First-principles data

## Ag2Se (P-3m1)
DFT-HSE06 results
wavenumber of the lowest-lying optical phonon at the Brillouin zone centre (negative if imaginary): 37.82 cm^-1

## Cu3Au-type Pt3Ti, +2% uniaxial strain along [111]
DFT-PBEsol results
wavenumber of the lowest-lying optical phonon at the Brillouin zone centre (negative if imaginary): 93.49 cm^-1

## TaIrCo4 (F-43m)
PET-OMat-S (machine-learned potential) results
wavenumber of the lowest-lying optical phonon at the Brillouin zone centre (negative if imaginary): 97.81 cm^-1

## SnPd2Cu (Fm-3m)
DFT-r2SCAN results
wavenumber of the lowest-lying optical phonon at the Brillouin zone centre (negative if imaginary): 123.2 cm^-1

## MoV2TaO6 (R3), at 7.5 GPa
SevenNet-l3i5 (machine-learned potential) results
wavenumber of the lowest-lying optical phonon at the Brillouin zone centre (negative if imaginary): 129.5 cm^-1

## TaNaOCl4 (C2), -1.6% biaxial strain in the (100) plane
HSE06+D3(BJ) results
wavenumber of the lowest-lying optical phonon at the Brillouin zone centre (negative if imaginary): 40.98 cm^-1

## RhZr3 (Pm-3n)
DFT-PBEsol results
wavenumber of the lowest-lying optical phonon at the Brillouin zone centre (negative if imaginary): 91.04 cm^-1

## AuLaSe2 (Pnnm), -4.5% biaxial strain in the (010) plane, other dimensions held
PET-OMat-S+D3(BJ) (machine-learned potential) results
wavenumber of the lowest-lying optical phonon at the Brillouin zone centre (negative if imaginary): -37.62 cm^-1

## Zn2Cu6N (Fm-3m)
PET-OMat-S (machine-learned potential) results
wavenumber of the lowest-lying optical phonon at the Brillouin zone centre (negative if imaginary): 46.50 cm^-1

## CaB2HfO6 (R-3c)
SevenNet-l3i5 (machine-learned potential) results
wavenumber of the lowest-lying optical phonon at the Brillouin zone centre (negative if imaginary): 47.95 cm^-1

## half-Heusler NiVSb, at 2.5 GPa
DFT-HSE06 results
remark: doubtful: the result may have an error that comes from the set-up or the analysis
wavenumber of the lowest-lying optical phonon at the Brillouin zone centre (negative if imaginary): -370.6 cm^-1

## RbBaSb (F-43m)
PET-OMAD-S (machine-learned potential) results
wavenumber of the lowest-lying optical phonon at the Brillouin zone centre (negative if imaginary): 78.41 cm^-1

## A-type Y2O3, +2.25% uniaxial strain along [1-100]
DFT-r2SCAN results
wavenumber of the lowest-lying optical phonon at the Brillouin zone centre (negative if imaginary): 140.1 cm^-1
mean κ_lat (T = 300 K): 5.573 W/m·K
c-axis lattice thermal conductivity at 300 K: 5.562 W/m·K
mean κ_lat of the monoisotopic crystal at T = 300 K: 5.575 W/m·K
experiment: unstrained Y2O3 (Ia-3): thermal conductivity = 13.5 W/(m K) (approximate value); unstrained Y2O3 (bixbyite, Ia-3): thermal conductivity = 13.6 W/(m K) (298 K)

## ZnAg2Hf (Fm-3m)
HISS results
wavenumber of the lowest-lying optical phonon at the Brillouin zone centre (negative if imaginary): 115.9 cm^-1

## CsCo2P2 (I4/mmm), +1.6% uniaxial strain along [001], other dimensions held
DFT-PBEsol results
wavenumber of the lowest-lying optical phonon at the Brillouin zone centre (negative if imaginary): 70.99 cm^-1

## Ru2C (Pnnm)
DFT-HSE06 results
wavenumber of the lowest-lying optical phonon at the Brillouin zone centre (negative if imaginary): 122.4 cm^-1

## SnZr2 (I4/mmm)
DFT-r2SCAN results
wavenumber of the lowest-lying optical phonon at the Brillouin zone centre (negative if imaginary): 153.4 cm^-1

## InSe (Pnnm)
DFT-PBEsol results
remark: doubtful: it relaxed to a cell whose proportions differ from the given one's by over 8%
wavenumber of the lowest-lying optical phonon at the Brillouin zone centre (negative if imaginary): 35.10 cm^-1
ε_∞ (isotropic average): 14.54
orientationally averaged refractive index in the long-wavelength limit: 3.813
experiment: InSe (phase not stated): electronic permittivity = 4.9 (along c)

## TiGeO4 (I41/a)
DFT-PBEsol results
wavenumber of the lowest-lying optical phonon at the Brillouin zone centre (negative if imaginary): 120.1 cm^-1
mean κ_lat (T = 300 K): 5.138 W/m·K
in-plane (⊥ c) lattice thermal conductivity at 300 K: 5.945 W/m·K
c-axis lattice thermal conductivity at 300 K: 3.525 W/m·K
mean κ_lat of the monoisotopic crystal at T = 300 K: 5.166 W/m·K

## MgCu2SiS2Se2 (Fmm2)
DFT-HSE06 results
wavenumber of the lowest-lying optical phonon at the Brillouin zone centre (negative if imaginary): 68.77 cm^-1

## InHBrI (R3m), on the lattice of YHBrI
r²SCAN+D3(BJ) results
wavenumber of the lowest-lying optical phonon at the Brillouin zone centre (negative if imaginary): -114.5 cm^-1

## H4NF (P-43m), +3% shear strain between [110] and [001]
SevenNet-0 (machine-learned potential) results
wavenumber of the lowest-lying optical phonon at the Brillouin zone centre (negative if imaginary): 186.4 cm^-1

## GeAsSe (Pnna), +3% biaxial strain in the (001) plane
r²SCAN+D3(BJ) results
wavenumber of the lowest-lying optical phonon at the Brillouin zone centre (negative if imaginary): 27.02 cm^-1

## ZnAgNi2 (P4/mmm)
DFT-HSE06 results
wavenumber of the lowest-lying optical phonon at the Brillouin zone centre (negative if imaginary): 131.5 cm^-1